compound  space group  system  method  remark  result
AuAgTe4  P2/c  Sb substituting for Ag, 1 in 4  DFT (PBEsol)  doubtful  substitution energy 0.08 eV
YNi  -  (001) slab, slab thickness of about 11 Å  PW91  -  workfunction 2.48 eV
MgCdZn4O6  P2/m, monoclinic  neutral vacant oxygen site (Va_O) (site 3 of 4), 24-site supercell, all Δμ = 0 relative to the elemental phases  DFT (PBEsol)  -  formation energy 4.17 eV
La2CCl  R-3m  (11-20) surface, 5.7 Å film  DFT (PBEsol)  -  workfunction 2.50 eV